Computed values

1. Al in Fm$\bar{3}$m, randomly placed Rh atoms on Al sites, 12.0 for every 100 atomic sites of the perfect crystal: PBEsol shortest Rh–Rh distance 2.85 Å, d$_{min}$(Rh–Al) 2.51 Å, shortest Al–Al distance 2.59 Å